## triclinic Ir4ZnBa5O18 in #1
r²SCAN results
density ρ: 6.96 g/cc
E_coh: 4.98 eV atom⁻¹

## tetragonal PtTi2ScN in #140
r²SCAN results
volume: 14.4 Å³ per atom

## ZrNbSe4 in P2/m
r2SCAN+rVV10 results
E_form: -1.23 eV atom⁻¹

## cubic CeNaRb2F6 in #225
HSEsol results
remark: the magnetic order is undecided
max. atomic moment: 0.92 Bohr magnetons
saturation magnetization: 0.06 T
energy advantage of parallel spin alignment over the best alternative arrangement: 0.0 meV per magnetic atom

## orthorhombic Al2YN3 in #36, carriers: electrons, level: amset, length: 16, thickness: 5, oxide: 1, gates: 2, supply: 0.7, off: -8
DEVSIM, from AMSET on r2SCAN's bands results
on-state drain current per unit width of the n-channel device: 728 μA/μm

## MnP-type PdSi in #62, single arsenic impurity atom
r²SCAN results
dissolution energy of arsenic: 0.66 eV
As dissolution enthalpy under solute-saturated conditions: 0.91 eV
misfit volume of As: 3.7 Å³
ΔH_sol(saturation) − ΔH_sol(elemental reference): 0.25 eV

## monoclinic Ag40LaSb7S32 in #8
r2SCANh results
volume: 21.4 Å³ per atom

## trigonal Cu2ZrP2 (10-13) surface in #164
r²SCAN results
surface energy: 0.89 J/m2

## tetragonal RhAl8Cd15Ag8O32 in #82
r²SCAN results
G: 20 GPa
E: 57 GPa

## tetragonal In2RhCa5 in #140
r²SCAN results
density ρ: 3.70 g/cc
energy relative to the most stable decomposition products: 172 meV/atom
E_coh: 2.88 eV atom⁻¹
N(E_F): 0.71 per eV per atom

## hexagonal Sn3Hf5 in #193
r²SCAN results
density ρ: 11.87 g/cc
energy relative to the most stable decomposition products: -24 meV/atom
E_coh: 5.63 eV atom⁻¹
N(E_F): 0.45 per eV per atom

## monoclinic SnS3 (001) surface in #11
band alignment in G0W0 (on r2SCAN's bands) results
remark: about 0.3 eV less on a face of like energy
E_CBM − E(H⁺/H₂) at pH 7 (G0W0, vacuum energy scale): -0.40 eV
limiting driving force for water splitting at pH 7 on the most stable surface (G0W0): -0.40 eV

## rhombohedral Zr3O in #167
r2SCAN+rVV10 results
net spin moment: 0.00 μB/atom

## tetragonal SnIn2Y in #123
r²SCAN results
E_form: -0.50 eV atom⁻¹

## Cu8Ti15SbO40 in P1
r²SCAN results
E_form: -2.54 eV atom⁻¹

## In4As3P in Pmm2, Fe on In's site
the study of a defect (r2SCAN+rVV10, against HSE06's band edges) results
defect formation energy at mid-gap under the most favorable growth conditions: 1.67 eV
defect formation energy at mid-gap on the lowest-energy site under the most favorable growth conditions: 1.67 eV

## tetragonal AlZn2LiSe4 in #121, neutral selenium vacancy, μ_Se at the Se-rich limit
r²SCAN results
E_form: 3.77 eV

## cubic Al16Os7Hf6 (331) surface in #225
r²SCAN results
surface energy: 2.08 J/m2

## orthorhombic RuMnLu (101) surface in #74
RPBE results
RPBE E_ads(CO, molecular): -2.21 eV

## monoclinic NiP2 in C2/c
HSE06 results
theoretical electronic band gap: 1.09 eV
experiment: optical gap = 0.73 eV (298 K)

## rhombohedral Ti11B24As in #166, compare: mixture
LDA results
volume V calculated within the local density approximation (LDA): 8.33 Å³ per atom
E_f (LDA): -0.933 eV atom⁻¹

## tetragonal Cd8WGe7P16 in #82
r2SCANh results
E_form: -0.14 eV atom⁻¹

## hexagonal GaCo3Nb2 in #194
r²SCAN results
max. atomic moment: 1.90 Bohr magnetons
saturation magnetization: 0.91 T
Fermi-level spin polarization magnitude: 10 %
energy advantage of parallel spin alignment over the best alternative arrangement: 36 meV per magnetic atom

## Y4Mg3Co2 in P2/m, (20-1) surface
r2SCAN+rVV10 results
electron work function: 2.98 eV